DFT results

Task: estimate the PET-MAD, harmonic, on a structure that the potential relaxed and DFT didn't result for the thallium gallium tin selenide TlGaSn2Se6 (P1, #1) (element: Tl).
Answer: lowest zone-center optical phonon frequency (MLIP, imaginary shown as negative) 16 cm^-1, highest Γ-point phonon frequency without LO-TO splitting (machine-learning potential) 251 cm^-1, lowest vibrational wavenumber among modes that double the unit cell (machine-learned force field, negative when imaginary) 11 cm^-1, wavenumber of the largest imaginary mode from a machine-learned force field (written as negative, 0 if absent) 0 cm^-1, MLIP maximum phonon frequency 258 cm^-1 and MLIP-predicted mean phonon wavenumber 126 cm^-1

Q: What does a learned potential, harmonic, on a structure that the potential relaxed and DFT didn't give for LuPdCd intermetallic (P-62m, #189)?
A: The lowest zone-center optical phonon frequency (MLIP, imaginary shown as negative) is 65 cm^-1, the highest Γ-point phonon frequency without LO-TO splitting (machine-learning potential) is 180 cm^-1, the lowest vibrational wavenumber among modes that double the unit cell (machine-learned force field, negative when imaginary) is 35 cm^-1, the wavenumber of the largest imaginary mode from a machine-learned force field (written as negative, 0 if absent) is 0 cm^-1, the MLIP maximum phonon frequency is 196 cm^-1 and the MLIP-predicted mean phonon wavenumber is 104 cm^-1.

Q: What does PET-MAD, harmonic (on a structure that the potential relaxed and DFT didn't) give for YBrCl4 (P2_1, #4) (element: Br)?
A: The lowest zone-center optical phonon frequency (MLIP, imaginary shown as negative) is 17 cm^-1, the highest Γ-point phonon frequency without LO-TO splitting (machine-learning potential) is 334 cm^-1, the lowest vibrational wavenumber among modes that double the unit cell (machine-learned force field, negative when imaginary) is 9 cm^-1, the wavenumber of the largest imaginary mode from a machine-learned force field (written as negative, 0 if absent) is 0 cm^-1, the MLIP maximum phonon frequency is 335 cm^-1 and the MLIP-predicted mean phonon wavenumber is 156 cm^-1.

Task: estimate the a learned potential, harmonic, on a structure that the potential relaxed and DFT didn't result for AlWB MAB phase.
Answer: lowest zone-center optical phonon frequency (MLIP, imaginary shown as negative) 130 cm^-1, highest Γ-point phonon frequency without LO-TO splitting (machine-learning potential) 748 cm^-1, lowest vibrational wavenumber among modes that double the unit cell (machine-learned force field, negative when imaginary) 88 cm^-1, wavenumber of the largest imaginary mode from a machine-learned force field (written as negative, 0 if absent) 0 cm^-1, MLIP maximum phonon frequency 778 cm^-1 and MLIP-predicted mean phonon wavenumber 350 cm^-1

Task: estimate the a learned potential, harmonic, on a structure that the potential relaxed and DFT didn't result for BaPt2Al2 intermetallic (I4/mmm, #139).
Answer: lowest zone-center optical phonon frequency (MLIP, imaginary shown as negative) 97 cm^-1, highest Γ-point phonon frequency without LO-TO splitting (machine-learning potential) 298 cm^-1, lowest vibrational wavenumber among modes that double the unit cell (machine-learned force field, negative when imaginary) 47 cm^-1, wavenumber of the largest imaginary mode from a machine-learned force field (written as negative, 0 if absent) 0 cm^-1, MLIP maximum phonon frequency 329 cm^-1 and MLIP-predicted mean phonon wavenumber 161 cm^-1

Task: estimate the a learned potential, harmonic, on a structure that the potential relaxed and DFT didn't result for the strontium calcium silicide SrCaSi (Pnma, #62) (element: Sr).
Answer: lowest zone-center optical phonon frequency (MLIP, imaginary shown as negative) 57 cm^-1, highest Γ-point phonon frequency without LO-TO splitting (machine-learning potential) 249 cm^-1, lowest vibrational wavenumber among modes that double the unit cell (machine-learned force field, negative when imaginary) 39 cm^-1, wavenumber of the largest imaginary mode from a machine-learned force field (written as negative, 0 if absent) 0 cm^-1, MLIP maximum phonon frequency 268 cm^-1 and MLIP-predicted mean phonon wavenumber 152 cm^-1

Q: What does PET-OMAD, harmonic (on a structure that the potential relaxed and DFT didn't) give for Sr2ZnAlGe2 (P-6m2)?
A: The lowest zone-center optical phonon frequency (MLIP, imaginary shown as negative) is 66 cm^-1, the highest Γ-point phonon frequency without LO-TO splitting (machine-learning potential) is 354 cm^-1, the lowest vibrational wavenumber among modes that double the unit cell (machine-learned force field, negative when imaginary) is 44 cm^-1, the wavenumber of the largest imaginary mode from a machine-learned force field (written as negative, 0 if absent) is 0 cm^-1, the MLIP maximum phonon frequency is 354 cm^-1 and the MLIP-predicted mean phonon wavenumber is 151 cm^-1.

Task: estimate the a learned potential, harmonic, on a structure that the potential relaxed and DFT didn't result for TaTe2O6Cl (R-3m, #166).
Answer: lowest zone-center optical phonon frequency (MLIP, imaginary shown as negative) -57 cm^-1, highest Γ-point phonon frequency without LO-TO splitting (machine-learning potential) 1060 cm^-1, lowest vibrational wavenumber among modes that double the unit cell (machine-learned force field, negative when imaginary) -48 cm^-1, wavenumber of the largest imaginary mode from a machine-learned force field (written as negative, 0 if absent) -57 cm^-1 and MLIP maximum phonon frequency 1064 cm^-1